Calculated properties

Crystal; Symmetry; Functional; m_e* [m₀]
PbMg3S4; R3m; BLYP; 0.84
ordered InP0.375As0.625; Pm, monoclinic; DFT (r2SCAN); 0.03